Computed values

- CdZn3S4 (space group I-42m): HSE06's gap, shifted by Allen-Heine-Cardona theory (r2SCAN) and a learned potential's expansion (of a structure that only it relaxed) band gap at 300 K using r2SCAN phonons 2.74 eV
- orthorhombic magnesium germanium nitride (space group Pna21): HSE06's gap, shifted by Allen-Heine-Cardona theory (r2SCAN) and a learned potential's expansion (of a structure that only it relaxed) band gap at 300 K using r2SCAN phonons 3.71 eV